Computed values

formula	case	theory	density of states N(E) averaged over approximately E_F ± 0.4 eV [states/eV per atom]
cubic Laves phase ZrV2	substitutional tantalum impurity at the zirconium site, 1-in-8 replacement	r2SCAN	1.796